Calculated properties

[HSE06 with spin-orbit coupling] TlLiS2 in P-3m1: excess of the least direct gap over the band gap by HSE06 with spin-orbit coupling = 0.46 eV, narrowing of HSE06's band gap by spin-orbit coupling = 0.00 eV
[HSE06 with spin-orbit coupling] Si2BAs in C222: excess of the least direct gap over the band gap by HSE06 with spin-orbit coupling = 0.00 eV, narrowing of HSE06's band gap by spin-orbit coupling = 0.02 eV
[HSE06 with spin-orbit coupling] GaCuGe2As4 in I-4: excess of the least direct gap over the band gap by HSE06 with spin-orbit coupling = 0.00 eV, narrowing of HSE06's band gap by spin-orbit coupling = 0.08 eV
[HSE06 with spin-orbit coupling] GeSeS2 in P212121: excess of the least direct gap over the band gap by HSE06 with spin-orbit coupling = 0.02 eV, narrowing of HSE06's band gap by spin-orbit coupling = 0.01 eV
[HSE06 with spin-orbit coupling] CdAg2GeTe2Se2 in C2: excess of the least direct gap over the band gap by HSE06 with spin-orbit coupling = 0.00 eV, narrowing of HSE06's band gap by spin-orbit coupling = 0.17 eV
[HSE06 with spin-orbit coupling] Pd2S3 in Pmmn: excess of the least direct gap over the band gap by HSE06 with spin-orbit coupling = 0.12 eV, narrowing of HSE06's band gap by spin-orbit coupling = 0.01 eV
[HSE06 with spin-orbit coupling] Tl2CdSnTe4 in I-42m: excess of the least direct gap over the band gap by HSE06 with spin-orbit coupling = 0.08 eV, narrowing of HSE06's band gap by spin-orbit coupling = 0.08 eV
[HSE06 with spin-orbit coupling] In2ZnAs2Te in Imm2: excess of the least direct gap over the band gap by HSE06 with spin-orbit coupling = 0.00 eV, narrowing of HSE06's band gap by spin-orbit coupling = 0.18 eV
[HSE06 with spin-orbit coupling] HgBH3Te in Pnma: excess of the least direct gap over the band gap by HSE06 with spin-orbit coupling = 0.02 eV, narrowing of HSE06's band gap by spin-orbit coupling = 0.07 eV
[HSE06 with spin-orbit coupling] La3SbTe3 in R3c: excess of the least direct gap over the band gap by HSE06 with spin-orbit coupling = 0.00 eV, narrowing of HSE06's band gap by spin-orbit coupling = 0.15 eV
[HSE06 with spin-orbit coupling] Ag3Cs3As2 in R-3m: excess of the least direct gap over the band gap by HSE06 with spin-orbit coupling = 0.17 eV, narrowing of HSE06's band gap by spin-orbit coupling = 0.01 eV
[HSE06 with spin-orbit coupling] Mg6Bi3As in R-3: excess of the least direct gap over the band gap by HSE06 with spin-orbit coupling = 0.00 eV, narrowing of HSE06's band gap by spin-orbit coupling = 0.38 eV